DFT results

At the ωB97M-V//r²SCAN+rVV10 level, the reaction O-H* + AlEt3 → O-AlEt2* + C2H6 (AlEt3 = triethylaluminium) on methylated amorphous SiO2 (a model of SiOCH), with 2.8 Si-CH3 and 1.4 OH per nm² (1.45 nm² cell) (remark: r2SCAN+rVV10 missed its lab check on barriers; one patch of a glass that a learned potential made; the slab may have a lower form) shows a reaction barrier from the adsorbed state of 0.44 eV and a ΔE‡ relative to the separated reactants of -0.69 eV.